Simulation summary

AuGeP2 in I-42d, neutral germanium-on-phosphorus antisite (GeP), supercell of 32 atoms by r2SCAN+D3(BJ) → density of states within about 0.4 eV of the Fermi level 0.380 states/eV per atom